Simulation summary

rhombohedral LaAlO3 [R-3c], vacancy of Al, net spin 1 μB at charge 0 and 0 μB at charge -1 / r²SCAN (remark: the same atoms are lower as another defect; one charge is never the lowest (negative U); the spin is unsure) / offset ΔQ of the potential energy curve minima for charge states 0 and -1 4.10 amu^½ Å / largest atomic displacement between the 0 and -1 charge states 0.46 Å
near-interface N_O in an a-HfO2/a-InGaZn4O7 stack, interface 2, depth 1.9 Å into a-InGaZn4O7, CN(Ga) = 1, CN(In) = 1, CN(Zn) = 2 / HSE (remark: one site in one model; the glass itself may hold the carrier; a nearby site is lower; a lower state of another sort isn't counted; includes a wider rearrangement of the stack; not converged with the cell's size; this method missed its lab check; includes rebonding) / total mass-weighted displacement, +5/-1 47.3 amu^½ Å
germanium, pair made of gallium at a substitutional site and indium at a substitutional site, M_tot = 1 μ_B at q = -1, M_tot = 0 μ_B at q = -2 / HSE (remark: the pair isn't bound at some charges) / offset ΔQ of the potential energy curve minima for charge states -1 and -2 2.17 amu^½ Å / largest atomic displacement between the -1 and -2 charge states 0.09 Å
monoclinic ZrO2 [P21/c], Cu on Zr's site, net spin 1 μB at charge -2 and 0 μB at charge -3 / DD-r2SCAN / offset ΔQ of the potential energy curve minima for charge states -2 and -3 2.33 amu^½ Å / largest atomic displacement between the -2 and -3 charge states 0.28 Å
InGaZnO4 [P2/m], Sn on Ga's site next to Zn on Ga's site, with its cations ordered, net spin 1 μB at charge +1 and 0 μB at charge 0 / HSE / offset ΔQ of the potential energy curve minima for charge states +1 and 0 3.00 amu^½ Å / largest atomic displacement between the +1 and 0 charge states 0.17 Å
cubic yttria [Ia-3, #206], titanium dopant on an yttrium site, 6-coordinate Y site, mean Y–O bond length 2.28 Å, spin-only moments 1 μB (charge +2) and 0 μB (charge +1), charge +1 in a higher-lying local minimum / HISS / offset ΔQ of the potential energy curve minima for charge states +2 and +1 3.82 amu^½ Å / largest atomic displacement between the +2 and +1 charge states 0.51 Å
disilicon dinitride oxide [Cmc21, #36], chromium dopant on a silicon site, M_tot = 3 μ_B at q = -1, M_tot = 4 μ_B at q = -2 / DD-r2SCAN / offset ΔQ of the potential energy curve minima for charge states -1 and -2 1.67 amu^½ Å / largest atomic displacement between the -1 and -2 charge states 0.18 Å
near-interfacial H_i defect in the Al2O3-on-4H-SiC(0001) structure, 3.8 Å from interface 2 on the amorphous Al2O3 side, C face (000-1) of 4H-SiC, q = +1: 2 O bonds, q = -1: 1 O bonds / HSE (remark: one site in one model; includes a wider rearrangement of the stack; involves a charge that breaks a bond of the interface's own; the H stays a proton, with its electrons on the stack's own atoms; this method missed its lab check; includes rebonding) / total mass-weighted displacement, +1/-1 21.8 amu^½ Å
indium phosphide, phosphorus interstitial, M_tot = 1 μ_B at q = 0, M_tot = 0 μ_B at q = -1 / DD-r2SCAN / offset ΔQ of the potential energy curve minima for charge states 0 and -1 7.87 amu^½ Å / largest atomic displacement between the 0 and -1 charge states 0.39 Å
interstitial O near the interface of amorphous HfO2 on monolayer MoS2, 5.5 Å into the amorphous HfO2 from interface 1, bonded to 1 Hf + 1 O at charge +1, bonded to 3 Hf at charge -2 / HSE06+D3(BJ) (remark: one site in one model; a metastable level; includes a wider rearrangement of the stack; the defect moves or rebonds away from this site; its depth differs with its charge; this method missed its lab check) / total mass-weighted displacement, -1/-2 5.5 amu^½ Å
4H-silicon carbide, pair made of antisite silicon on the carbon sublattice and the oxygen interstitial, quasi-cubic C site, spin moment 1 μB in charge state +1 and 0 μB in charge state 0 / r²SCAN (remark: one charge is never the lowest (negative U)) / offset ΔQ of the potential energy curve minima for charge states +1 and 0 2.10 amu^½ Å / largest atomic displacement between the +1 and 0 charge states 0.23 Å
zinc-blende GaAs [F-43m], Si on As's site next to a vacancy of As, net spin 1 μB at charge -1 and 0 μB at charge -2, in a metastable form at charge -1 / HSE (remark: one charge is never the lowest (negative U); the pair isn't bound at some charges) / offset ΔQ of the potential energy curve minima for charge states -1 and -2 9.93 amu^½ Å / largest atomic displacement between the -1 and -2 charge states 0.78 Å
rutile titanium dioxide [P42/mnm, #136], gold dopant on a titanium site, spin moment 1 μB at q = 0, 0 μB at q = -1, metastable structure at q = 0 and -1 / r²SCAN (remark: one charge is never the lowest (negative U); depends on the cell's size; a lower state was found) / offset ΔQ of the potential energy curve minima for charge states 0 and -1 1.06 amu^½ Å / largest atomic displacement between the 0 and -1 charge states 0.11 Å
HZO [Pc, #7], pair made of a tungsten dopant on a hafnium site and the hydrogen interstitial, spin-polarized, total moment 1 μB at charge state 0 and 2 μB at charge state -1, not the lowest-energy structure but a metastable one at charge state 0 / HSE / offset ΔQ of the potential energy curve minima for charge states 0 and -1 2.20 amu^½ Å / largest atomic displacement between the 0 and -1 charge states 0.12 Å
near-interface N_O in an a-HfO2/a-In3GaZn2O8 stack, interface 1, depth 0.5 Å into a-In3GaZn2O8, CN(Ga) = 1, CN(Hf) = 1, CN(Zn) = 1 / HSE (remark: one site in one model; a metastable level; the glass itself may hold the carrier; this method missed its lab check; includes rebonding) / total mass-weighted displacement, +1/0 13.0 amu^½ Å
ZnTe [F-43m], Fe on Zn's site, net spin 4 μB at charge 0 and 3 μB at charge -1 / DD-r2SCAN / offset ΔQ of the potential energy curve minima for charge states 0 and -1 1.91 amu^½ Å / largest atomic displacement between the 0 and -1 charge states 0.05 Å